With transition-state theory on rev-vdW-DF2 with r²SCAN+rVV10's prefactor, we obtain for an isolated hafnium adatom on TiN(111) with NH groups filling all nitrogen sites of the next growth layer (remark: the same calculation in r2SCAN+rVV10 missed its lab check on barriers; the adatom is metastable, as it's lower once it enters or rearranges the surface; it has partly or wholly broken a bond of the surface; an idealized termination) a jump rate per path along the easiest diffusion direction at 25 °C of 3e-13 s⁻¹, a jump rate per path along the easiest diffusion direction at 100 °C of 3.5e-08 s⁻¹, a jump rate per path along the easiest diffusion direction at 250 °C of 0.021 s⁻¹ and a jump rate per path along the easiest diffusion direction at 400 °C of 33 s⁻¹. With transition-state theory on r²SCAN+rVV10 with PBEsol's prefactor, we obtain for a Cl monomer on Pd(100) (remark: this method missed its lab check on barriers; the slab's magnetism may be an artefact) a jump rate per path along the easiest diffusion direction at 25 °C of 7.7e+08 s⁻¹, a jump rate per path along the easiest diffusion direction at 100 °C of 3.8e+09 s⁻¹, a jump rate per path along the easiest diffusion direction at 250 °C of 2.3e+10 s⁻¹ and a jump rate per path along the easiest diffusion direction at 400 °C of 6.3e+10 s⁻¹. Calculations on a single Al adatom on Al(111) with 25% of the surface-layer atoms replaced by Ag with transition-state theory on r²SCAN+rVV10 (remark: not checked against measurements; the added element's arrangement is assumed) yield a jump rate per path along the easiest diffusion direction at 25 °C of 4.4e+08 s⁻¹, a jump rate per path along the easiest diffusion direction at 100 °C of 2.8e+09 s⁻¹, a jump rate per path along the easiest diffusion direction at 250 °C of 2.3e+10 s⁻¹ and a jump rate per path along the easiest diffusion direction at 400 °C of 7.6e+10 s⁻¹. Calculations on an adsorbed W monomer on S-modified Cu(111) (¼ ML S) with transition-state theory on r²SCAN+rVV10 (remark: not checked against measurements; the added element's arrangement is assumed; the prefactor is assumed, and may be tenfold off) yield a jump rate per path along the easiest diffusion direction at 25 °C of 2e-18 s⁻¹, a jump rate per path along the easiest diffusion direction at 100 °C of 3.4e-12 s⁻¹ and a jump rate per path along the easiest diffusion direction at 250 °C of 4.6e-05 s⁻¹. Calculations on an isolated tungsten atom adsorbed on the graphene basal plane with transition-state theory on rev-vdW-DF2 with r²SCAN+rVV10's prefactor (remark: the same calculation in r2SCAN+rVV10 missed its lab check on barriers; the saddle is unconfirmed; assumes that the spin changes freely along the path; functionals disagree on its spin; only a scale, as the barrier is under 3 kT) yield a jump rate per path along the easiest diffusion direction at 25 °C of 4.1e+10 s⁻¹, a jump rate per path along the easiest diffusion direction at 100 °C of 7.1e+10 s⁻¹, a jump rate per path along the easiest diffusion direction at 250 °C of 1.4e+11 s⁻¹ and a jump rate per path along the easiest diffusion direction at 400 °C of 1.9e+11 s⁻¹. Calculations on a single Cr atom adsorbed on clean AlN(10-10) with transition-state theory on PBEsol with r²SCAN+rVV10's prefactor (remark: the same calculation in r2SCAN+rVV10 missed its lab check on barriers; assumes that the spin changes freely along the path; the prefactor is assumed, and may be tenfold off) yield a jump rate per path along the easiest diffusion direction at 25 °C of 2.4e+09 s⁻¹, a jump rate per path along the easiest diffusion direction at 100 °C of 1.3e+10 s⁻¹, a jump rate per path along the easiest diffusion direction at 250 °C of 8.4e+10 s⁻¹ and a jump rate per path along the easiest diffusion direction at 400 °C of 2.4e+11 s⁻¹. Calculations on a single Sn atom adsorbed on clean TaC(100) with transition-state theory on r²SCAN+rVV10 (remark: this method missed its lab check on barriers) yield a jump rate per path along the easiest diffusion direction at 25 °C of 130 s⁻¹, a jump rate per path along the easiest diffusion direction at 100 °C of 13000 s⁻¹, a jump rate per path along the easiest diffusion direction at 250 °C of 2.5e+06 s⁻¹ and a jump rate per path along the easiest diffusion direction at 400 °C of 4.6e+07 s⁻¹. Calculations on a Pt monomer on Ag(100) with transition-state theory on r²SCAN+rVV10 (remark: this method missed its lab check on barriers) yield a jump rate per path along the easiest diffusion direction at 25 °C of 2.8e-07 s⁻¹, a jump rate per path along the easiest diffusion direction at 100 °C of 0.0018 s⁻¹, a jump rate per path along the easiest diffusion direction at 250 °C of 39 s⁻¹ and a jump rate per path along the easiest diffusion direction at 400 °C of 9900 s⁻¹. Calculations on a single H adatom on Ru(10-10) with transition-state theory on RPBE with PBEsol's prefactor (remark: the same calculation in r2SCAN+rVV10 missed its lab check on barriers; the program warned about an electronic state; the slab's magnetism may be an artefact) yield a jump rate per path along the easiest diffusion direction at 25 °C of 1e+11 s⁻¹ and a jump rate per path along the easiest diffusion direction at 100 °C of 2.7e+11 s⁻¹. With transition-state theory on PBEsol with r²SCAN+rVV10's prefactor, we obtain for a single Ni adatom on 4H-SiC(0001), with one H on each top Si atom (remark: the same calculation in r2SCAN+rVV10 missed its lab check on barriers) a jump rate per path along the easiest diffusion direction at 25 °C of 110 s⁻¹, a jump rate per path along the easiest diffusion direction at 100 °C of 16000 s⁻¹, a jump rate per path along the easiest diffusion direction at 250 °C of 4.4e+06 s⁻¹ and a jump rate per path along the easiest diffusion direction at 400 °C of 1e+08 s⁻¹. Calculations on an isolated Zn adatom on Cl-covered Si(111) (Cl bound 1:1 to the top-layer Si atoms) with transition-state theory on HSE06//r²SCAN+rVV10 (remark: the same calculation in r2SCAN+rVV10 missed its lab check on barriers; a barrier under about 0.01 eV isn't resolved; the prefactor is assumed, and may be tenfold off; only a scale, as the barrier is under 3 kT) yield a jump rate per path along the easiest diffusion direction at 25 °C of 4.6e+12 s⁻¹, a jump rate per path along the easiest diffusion direction at 100 °C of 6.1e+12 s⁻¹, a jump rate per path along the easiest diffusion direction at 250 °C of 9.1e+12 s⁻¹ and a jump rate per path along the easiest diffusion direction at 400 °C of 1.2e+13 s⁻¹. Calculations on an Ag monomer on Au(100) with transition-state theory on PBEsol with r²SCAN+rVV10's prefactor (remark: the same calculation in r2SCAN+rVV10 missed its lab check on barriers) yield a jump rate per path along the easiest diffusion direction at 25 °C of 52 s⁻¹, a jump rate per path along the easiest diffusion direction at 100 °C of 7400 s⁻¹, a jump rate per path along the easiest diffusion direction at 250 °C of 2.1e+06 s⁻¹ and a jump rate per path along the easiest diffusion direction at 400 °C of 4.8e+07 s⁻¹. With transition-state theory on r²SCAN+rVV10, we obtain for a single H atom adsorbed on monolayer 1T-HfSe$_{2}$ (remark: this method missed its lab check on barriers; may depend on the cell and k-mesh) a jump rate per path along the easiest diffusion direction at 25 °C of 8.8e+09 s⁻¹, a jump rate per path along the easiest diffusion direction at 100 °C of 3.5e+10 s⁻¹, a jump rate per path along the easiest diffusion direction at 250 °C of 1.8e+11 s⁻¹ and a jump rate per path along the easiest diffusion direction at 400 °C of 4.4e+11 s⁻¹. With transition-state theory on RPBE with r²SCAN+rVV10's prefactor, we obtain for an adsorbed Au monomer on compressively strained Pt(111) (1.5%, biaxial) (remark: not checked against measurements) a jump rate per path along the easiest diffusion direction at 25 °C of 4.5e+09 s⁻¹, a jump rate per path along the easiest diffusion direction at 100 °C of 1.4e+10 s⁻¹ and a jump rate per path along the easiest diffusion direction at 250 °C of 5.3e+10 s⁻¹. Calculations on a Cu monomer on Mo(211) with transition-state theory on RPBE with r²SCAN+rVV10's prefactor (remark: the same calculation in r2SCAN+rVV10 missed its lab check on barriers) yield a jump rate per path along the easiest diffusion direction at 25 °C of 7.6e+07 s⁻¹, a jump rate per path along the easiest diffusion direction at 100 °C of 6.1e+08 s⁻¹, a jump rate per path along the easiest diffusion direction at 250 °C of 6.5e+09 s⁻¹ and a jump rate per path along the easiest diffusion direction at 400 °C of 2.4e+10 s⁻¹. With transition-state theory on r²SCAN+rVV10, we obtain for a single Mo adatom on monolayer h-BN under 1.5% of biaxial tension (remark: this method missed its lab check on barriers; a barrier under about 0.01 eV isn't resolved; the prefactor is assumed, and may be tenfold off; only a scale, as the barrier is under 3 kT) a jump rate per path along the easiest diffusion direction at 25 °C of 5.5e+12 s⁻¹, a jump rate per path along the easiest diffusion direction at 100 °C of 7.1e+12 s⁻¹, a jump rate per path along the easiest diffusion direction at 250 °C of 1e+13 s⁻¹ and a jump rate per path along the easiest diffusion direction at 400 °C of 1.3e+13 s⁻¹. Calculations on one Ni adatom on strained Ir(111) (ε$_{xx}$ = ε$_{yy}$ = +1.5%) with transition-state theory on RPBE with r²SCAN+rVV10's prefactor (remark: not checked against measurements; functionals disagree on its spin) yield a jump rate per path along the easiest diffusion direction at 25 °C of 3.5e+08 s⁻¹, a jump rate per path along the easiest diffusion direction at 100 °C of 2.2e+09 s⁻¹, a jump rate per path along the easiest diffusion direction at 250 °C of 1.8e+10 s⁻¹ and a jump rate per path along the easiest diffusion direction at 400 °C of 5.6e+10 s⁻¹. With transition-state theory on PBEsol with r²SCAN+rVV10's prefactor, we obtain for an Os monomer on Ta(110) (remark: the same calculation in r2SCAN+rVV10 missed its lab check on barriers) a jump rate per path along the easiest diffusion direction at 25 °C of 0.0068 s⁻¹, a jump rate per path along the easiest diffusion direction at 100 °C of 5.2 s⁻¹, a jump rate per path along the easiest diffusion direction at 250 °C of 10000 s⁻¹ and a jump rate per path along the easiest diffusion direction at 400 °C of 670000 s⁻¹. With transition-state theory on PBEsol with r²SCAN+rVV10's prefactor, we obtain for a single adatom of Fe on a one-layer-thick WS$_{2}$ sheet (remark: the same calculation in r2SCAN+rVV10 missed its lab check on barriers) a jump rate per path along the easiest diffusion direction at 25 °C of 9.8e-05 s⁻¹, a jump rate per path along the easiest diffusion direction at 100 °C of 0.24 s⁻¹, a jump rate per path along the easiest diffusion direction at 250 °C of 1700 s⁻¹ and a jump rate per path along the easiest diffusion direction at 400 °C of 240000 s⁻¹. Calculations on a Ti monomer on Re(0001) with transition-state theory on RPBE with r²SCAN+rVV10's prefactor (remark: the same calculation in r2SCAN+rVV10 missed its lab check on barriers) yield a jump rate per path along the easiest diffusion direction at 25 °C of 1.2e+09 s⁻¹, a jump rate per path along the easiest diffusion direction at 100 °C of 5.3e+09 s⁻¹, a jump rate per path along the easiest diffusion direction at 250 °C of 3e+10 s⁻¹ and a jump rate per path along the easiest diffusion direction at 400 °C of 7.9e+10 s⁻¹. Calculations on one Pt adatom on strained Ni(111) (ε$_{xx}$ = ε$_{yy}$ = +1.5%) with transition-state theory on r²SCAN+rVV10 with RPBE's prefactor (remark: not checked against measurements; the adatom is metastable, as it's lower once it enters or rearranges the surface) yield a jump rate per path along the easiest diffusion direction at 25 °C of 1.3e+10 s⁻¹ and a jump rate per path along the easiest diffusion direction at 100 °C of 3.4e+10 s⁻¹. With transition-state theory on HSE06//r²SCAN+rVV10 with r²SCAN+rVV10's prefactor, we obtain for Al adatom on monolayer MoS$_{2}$, biaxial tensile strain ε = 3%, single-adatom limit (remark: the same calculation in r2SCAN+rVV10 missed its lab check on barriers; the program warned about an electronic state; may depend on the cell and k-mesh) a jump rate per path along the easiest diffusion direction at 25 °C of 1.3e+08 s⁻¹, a jump rate per path along the easiest diffusion direction at 100 °C of 1.1e+09 s⁻¹, a jump rate per path along the easiest diffusion direction at 250 °C of 1.2e+10 s⁻¹ and a jump rate per path along the easiest diffusion direction at 400 °C of 4.3e+10 s⁻¹. Calculations on a Si monomer on Rh(110) with transition-state theory on r²SCAN+rVV10 with PBEsol's prefactor (remark: this method missed its lab check on barriers; the slab's magnetism may be an artefact) yield a jump rate per path along the easiest diffusion direction at 25 °C of 1e+09 s⁻¹, a jump rate per path along the easiest diffusion direction at 100 °C of 5.1e+09 s⁻¹, a jump rate per path along the easiest diffusion direction at 250 °C of 3.2e+10 s⁻¹ and a jump rate per path along the easiest diffusion direction at 400 °C of 8.8e+10 s⁻¹. Calculations on V(110) with a single V adatom with transition-state theory on RPBE with PBEsol's prefactor (remark: the same calculation in r2SCAN+rVV10 missed its lab check on barriers; functionals disagree on its spin; the slab's magnetism may be an artefact) yield a jump rate per path along the easiest diffusion direction at 25 °C of 4.6e+10 s⁻¹ and a jump rate per path along the easiest diffusion direction at 100 °C of 1e+11 s⁻¹.